Computed values

r²SCAN gives V substituting for Mn in TiMnO4 (I-4m2) (1 in 5) an energy of substitution of -2.33 eV.

GGA-PBEsol gives substitutional cobalt on the palladium site (10-fold site) in tetragonal Pd₇ScP₂ (I4/mmm) (1/35 substitution) a DOS within ~0.4 eV of E_F of 0.367 states/eV per atom.